1. orthorhombic BaAu₂GeTe₄ (space group I222): r²SCAN volume 34 Å³ per atom